DFT results

Crystal, Symmetry, Case, Functional, on-site force constant of V along the softest direction [eV/Å²], Intermediate principal on-site spring constant k_mid of vanadium [eV/Å²], on-site spring constant k_max of vanadium in the direction of greatest stiffness [eV/Å²]
MgO, Fm-3m, "V on Mg's site, charge +1, 2 unpaired electrons", r2SCAN, 20.8, 20.8, 23.4